{"formula": "zincblende GaP", "case": "lithium at the gallium position", "xc": "DD-RSH-CAM", "nearest-neighbour distance dNN of Li (neighbour: P), charge -1 [Å]": 2.31, "lithium displacement from the lattice site in the -1 charge state [Å]": 0.09, "nearest-neighbour distance dNN of Li (neighbour: P), charge -2 [Å]": 2.30, "lithium displacement from the lattice site in the -2 charge state [Å]": 0.09}